Computed values

Within DFT (LDA), HfMoTi2O8 (space group C222) (remark: doubtful: the average over energy may be far from the value at the Fermi level itself, and can even change the other way) is found to have a mean density of states in a window of roughly ±0.4 eV centred on EF of 0.429 states/eV per atom and a spin polarization near EF of 52.23 %.
Within DFT-PBE, Hf5TiN6 (hafnium titanium nitride) (space group P4/mmm) (uniaxial [100] strain of -2%) is found to have a mean density of states in a window of roughly ±0.4 eV centred on EF of 0.329 states/eV per atom.
Mo3ReS8 (molybdenum rhenium sulfide) (space group Pmm2) (uniaxial [001] strain of +0.5%) was studied in GFN1-xTB (tight binding) (remark: doubtful: it relaxed to a cell whose proportions differ from the given one's by over 8%), where its mean density of states in a window of roughly ±0.4 eV centred on EF equals 0.231 states/eV per atom, its strain energy per atom equals 0.106 meV atom⁻¹ and its tension-positive uniaxial stress equals 0.518 GPa.
Sn8Ge7C (space group F-43m) was studied in DFT-r2SCAN, where its mean density of states in a window of roughly ±0.4 eV centred on EF equals 0.121 states/eV per atom.
Within DFT-PBEsol, HfZr2TaN4 (space group P3m1) (-0.5% biaxial strain in the (0001) plane) is found to have a mean density of states in a window of roughly ±0.4 eV centred on EF of 0.320 states/eV per atom.
TiCrCN (space group Cm) (uniaxial [010] strain of +2.4%) was studied in DFT-PBE, where its mean density of states in a window of roughly ±0.4 eV centred on EF equals 0.300 states/eV per atom, its max. atomic spin moment ms equals 1.952 μ_B, its strain energy per atom equals 7.357 meV atom⁻¹ and its tension-positive uniaxial stress equals 10.64 GPa.
parkerite-type Bi2Pd3Se2 ((100) biaxial strain, ε = +1%) was studied in DFT-PBE, where its mean density of states in a window of roughly ±0.4 eV centred on EF equals 0.348 states/eV per atom, its strain energy per atom equals 0.685 meV atom⁻¹ and its average of the two in-plane principal stresses (tension taken as positive) equals 0.637 GPa.
Ta2W2Se5Te3 (space group P3m1) (-0.75% biaxial strain in the (0001) plane) was studied in DFT-PBEsol (remark: doubtful: the average over energy may be far from the value at the Fermi level itself, and can even change the other way), where its mean density of states in a window of roughly ±0.4 eV centred on EF equals 0.436 states/eV per atom.